{"formula": "GaNd", "sg": "#63", "xc": "r2SCAN+rVV10", "remark": "4f moments left out; the magnetic order is undecided", "net spin moment [μB/atom]": 0.14}
{"formula": "Ti36In18N17Se", "sg": "P-3m1", "case": "no spin", "xc": "r²SCAN", "atomic volume [Å³/atom]": 14.6}
{"formula": "Zr6N5", "sg": "#12", "case": "(131)-oriented surface", "xc": "r²SCAN", "remark": "on (131), nearest to Zr", "r2SCAN activation energy for dissociation of adsorbed H2O [eV]": 0.22, "ETS for H2O dissociation in r2SCAN [eV]": -0.529}
{"formula": "MgSb2Se4", "sg": "Cmc21", "xc": "r2SCAN+rVV10", "computed energy gap [eV]": 1.31}
{"formula": "C4H4N8", "sg": "P21/c", "xc": "a learned potential, on slabs that it relaxed and DFT didn't", "area-weighted surface energy of the Wulff shape (MLIP-relaxed slabs, no DFT relaxation) [J/m^2]": 0.19, "Wulff area fraction of the main facet family from slabs relaxed with a machine-learning potential but not with DFT [%]": 38, "flatness of the Wulff polyhedron based on surface slabs relaxed only with a machine-learned force field": 4.43, "elongation of the Wulff polyhedron based on surface slabs relaxed by a machine-learned force field instead of DFT": 1.07, "equilibrium morphology sphericity (slabs optimised by ML potential, not by DFT)": 0.633}
{"formula": "BaSb2", "sg": "#11", "case": "(100)-oriented surface", "xc": "r2SCAN+rVV10", "electron work function [eV]": 3.39}
{"formula": "GaCu3", "sg": "#194", "case": "(10-10)-oriented surface", "xc": "r²SCAN", "remark": "on (10−10), O next to Ga, H to Cu", "DFT-r2SCAN reaction barrier for H2O dissociation starting from the free molecule and clean surface [eV]": 0.80, "r2SCAN activation energy for dissociation of adsorbed H2O [eV]": 1.15, "ETS for H2O dissociation in r2SCAN [eV]": 0.8}
{"formula": "Pb3SiO5", "sg": "#4", "case": "(101)-oriented surface", "xc": "r²SCAN", "ionization potential (IP) [eV]": 5.34}
{"formula": "GdCN2Cl", "sg": "#11", "xc": "r²SCAN", "net spin moment [μB/atom]": 0.00}
{"formula": "V2SiO4", "sg": "C2/m", "xc": "r2SCAN+U", "computed energy gap [eV]": 2.32}
{"formula": "ZnHgMg2S4", "sg": "#121", "case": "carriers: electrons", "xc": "PBEsol, with HSE06's band energies", "percentage of n-type resistivity due to acoustic-phonon scattering, rounded to the nearest 5% [%]": 5, "DOS effective mass m*d of electrons with HSE06 band energies [mₑ]": 0.23}
{"formula": "Zn3Te2Se", "sg": "Cc", "case": "(33-1) surface", "xc": "r2SCAN+rVV10", "surface energy γ [J/m^2]": 0.47}